Simulation summary

[DFT (r2SCAN)] HfO2: polar orthorhombic HfO2 with 1 La, 1 O and 1 Ta added, and 2 Hf removed, in charge state −2, structure 781b51: E − E_start = -0.21 eV
[PBEsol] Si: silicon with 3 B added and 4 Si removed, in charge state −2, structure fad0c8: E − E_start = -0.48 eV
[DFT (r2SCAN)] Al2O3: α-Al2O3 with 1 O and 4 H added, in charge state +2, structure c4b865: E − E_start = -1.36 eV
[PBEsol] ZrO2: monoclinic ZrO2 with 3 O removed, in charge state +1, structure 14e62f: E − E_start = 0.06 eV